DFT results

hexagonal Sm2O3 (space group P-3m1, #164); r2SCAN; ρ_calc 7.87 g/cm3; formation energy ΔEcp relative to the most competing phases 17 meV atom⁻¹; vs observed: Sm2O3 (phase not stated): density = 7.43 g/cm³ (approximate)
tetragonal Ca2Sc2CAs2 (space group I4/mmm, #139); r2SCAN; ρ_calc 3.76 g/cm3; formation energy ΔEcp relative to the most competing phases -60 meV atom⁻¹; cohesive energy 4.89 eV/atom; electronic DOS g(EF) 0.02 per eV per atom
orthorhombic K3AuSn4 (space group Pmmn, #59); r2SCAN; ρ_calc 4.51 g/cm3; formation energy ΔEcp relative to the most competing phases -42 meV atom⁻¹; cohesive energy 2.76 eV/atom
rhombohedral SrCO3 (space group R32, #155); r2SCAN; ρ_calc 3.38 g/cm3; formation energy ΔEcp relative to the most competing phases 58 meV atom⁻¹; vs observed: SrCO3 (strontianite, Pnma): density = 3.72 g/cm³ (298 K)
monoclinic Ba2CuPdO4 (space group P21/m, #11); r2SCAN+rVV10; ρ_calc 6.34 g/cm3; cohesive energy 4.90 eV/atom
monoclinic Ta5S8 (space group P2/m, #10), no spin; r2SCAN+rVV10; ρ_calc 8.26 g/cm3; cohesive energy 6.32 eV/atom; electronic DOS g(EF) 0.212 per eV per atom
orthorhombic ordered Ba1.5Ca1.5Sb2 (space group Pmc21, #26); r2SCAN; ρ_calc 4.35 g/cm3; cohesive energy 3.44 eV/atom
orthorhombic Rb2Pd3Se4 (space group Fmmm, #69); PBE; ρ_calc 5.18 g/cm3; formation energy ΔEcp relative to the most competing phases -68 meV atom⁻¹; cohesive energy 3.30 eV/atom